1. Sc3RuPt2 [#123]: r2SCAN computed bandgap 0.00 eV
2. CsIF6 [#148], under biaxial strain of -2% in the (10-10) plane: r2SCAN computed bandgap 4.37 eV